At the PBE+rVV10L level, orthorhombic vanadium tungsten oxide (VWO₅) (Amm2) shows an electronic density of states near the Fermi level (within about 0.2 eV) of 0.349 states/eV per atom, a degree of spin polarisation around EF of 69.29 % and a highest spin moment of any atom of 0.752 μ_B.
At the DFT-PBE level, tetragonal manganese iron germanide (MnFeGe₄) (I422) (-2% biaxial strain parallel to (100)) shows a calculated electronic band gap of 0.00 eV.
At the B3LYP level, cubic perovskite potassium tin iodide (lattice parameters set to RbSnI₃ values) shows a calculated min. direct gap of 1.480 eV.
According to PBE+U, monoclinic lanthanum copper aluminum oxide (La₄CuAlO₈) (C2/m) has an average electron effective mass of 1.42 m_e.